Within DFT-PBEsol, Sc5Ag4Al in P4/mmm, tetragonal (remark: doubtful: the average over energy may be far from the value at the Fermi level itself, and can even change the other way) is found to have a DOS near EF (about ±0.2 eV) of 0.765 states/eV per atom. Rb2LiPF6 in Fm-3m, cubic was studied in DFT-PBEsol, where its Hill shear modulus equals 20.37 GPa, its aggregate Young's modulus Y (VRH) equals 53.02 GPa, its C11 equals 58.26 GPa, its C12 equals 37.56 GPa and its C44 equals 31.97 GPa.